Calculated properties

- HgCu2SiSe2Te2(110) slab (space group Fmm2), 14.8 Å thin film: HSE06 calculated band gap Eg 0.00 eV